r2SCAN gives the Mg7In2(0001) surface in P-31m (remark: on (0001), next to Mg) a r2SCAN activation energy for H2 dissociation from the gas phase of 0.766 eV, a r2SCAN transition-state energy for H2 dissociation of 0.77 eV and an adsorption energy ΔE_ads of H2 dissociated into neighboring fragments, calculated with r2SCAN of -0.42 eV. HSE06 predicts that LiAg3Ta12O32 in P222 has a computed electronic band gap of 3.8 eV. a search for surface states (r2SCAN+rVV10) gives CdAlSbTe in R3m a computed extension of empty surface states into the gap from the conduction band edge of 0.04 eV, a computed intrusion of filled surface bands into the bulk gap of 0.00 eV and a computed combined extension of occupied and unoccupied surface states into the gap of 0.04 eV. r2SCAN gives MnNiBi in F-43m (remark: another defect is cheaper) a formation energy of the most stable exchange antisite pair of 1.94 eV. r2SCAN+U predicts that NiV3O8 in P1 has a ρ of 4.12 g/cm^3 and an energy above the lowest-energy combination of other phases of 51 meV atom⁻¹. r2SCAN predicts that the neutral Hf vacancy (V_Hf) in Hf5Rh2In4 in Pbam has a M_tot(with vacancy) − M_tot(pristine) of 0.00 μB. r2SCAN+rVV10 predicts that SrRhBi2 in P4/nmm (remark: the magnetic order is undecided) has a highest magnetic moment on any atom of 0.35 μB, a saturation magnetization of 0.04 T, a magnitude of the spin polarisation P at the Fermi energy of 9 % and an energy by which FM order is favored over the best competing order of 0.4 meV per magnetic atom. r2SCAN gives Y2Cd3In3 in Pmmm a compression modulus of 63 GPa. r2SCAN predicts that Ti4CO in R-3m has an atomic volume of 13 Å³/atom. HSE06+TS (on r2SCAN+D4's structures) predicts that AgBiO2 in P21/m (scheme: MBD-FI, parts: layers) has an interlayer binding energy at the HSE06+TS level of 28.4 meV/Å². PBEsol predicts that Sc5AsSe4 in Immm has an enthalpy of formation of -1.7 eV/atom. r2SCAN predicts that Ca2BiO2(PO4) in Cmc21 has an atomic volume of 14 Å³/atom. r2SCAN+rVV10 predicts that Pt2Bi3Se in P-3m1 has a ρ of 11.98 g/cm^3, an energy above the lowest-energy combination of other phases of 47 meV atom⁻¹, a cohesive energy of 4.05 eV/atom and a DOS at the Fermi level of 0.38 per eV per atom. r2SCAN gives the Mg16TiAl12(111) surface in I-43m a surface energy per unit area of 0.8 J/m^2. revTPSS gives ZnTi6N4 in Cmcm an enthalpy of formation of -1.5 eV/atom. r2SCAN gives the HfPtZn2(010) surface in Cmcm a work function φ of 4.1 eV. r2SCAN gives TlLuTe2 in R-3m a modulus of elasticity in shear of 22 GPa and an elastic modulus (E) of 54 GPa. r2SCAN gives Fe6Ga2Al in C2/m a modulus of elasticity in shear of 57 GPa and an elastic modulus (E) of 153 GPa. the study of adsorption in the RPA (on RPBE's orbitals and structures) gives the Ag4In(121) surface in I4/m a RPA energy of atop CO relative to its most stable non-atop site of -0.22 eV. r2SCAN+rVV10 gives the zinc-blende beryllium selenide(110) surface in F-43m a surface energy per unit area of 0.7 J/m^2. r2SCAN+rVV10 predicts that GdO(NO2) in Aem2 has a magnetic moment of 0.0 μB per atom. r2SCAN gives Y3Ag3Ga8 in Immm a computed electronic band gap of 0.0 eV. r2SCAN predicts that Sc7CrV8O32 in C2 has an atomic volume of 10 Å³/atom. r2SCAN+rVV10 gives RbMgCl3 (rubidium magnesium chloride) in P63/mmc an atomic volume of 25 Å³/atom.